DFT results

Q: What does HSE06 give for an interstitial Rh atom in 4H-SiC (4H, charge state 0, S = 1/2, approximately C1 symmetry)?
A: The net unpaired spin on all carbon atoms combined is 0.62 electrons, the net unpaired spin on all rhodium atoms combined is 0.26 electrons and the net unpaired spin on all silicon atoms combined is 0.12 electrons.

Task: estimate the DD-PBE0 on HSE06 geometries result for a defect pair of C incorporated on the N sublattice and C incorporated on the N sublattice in Si2N2O (space group Cmc2_1) (q = -1, S = 1/2, approximately C1 symmetry).
Answer: net unpaired spin on all carbon atoms combined 0.85 electrons, net unpaired spin on all nitrogen atoms combined 0.05 electrons, net unpaired spin on all oxygen atoms combined 0.04 electrons and net unpaired spin on all silicon atoms combined 0.06 electrons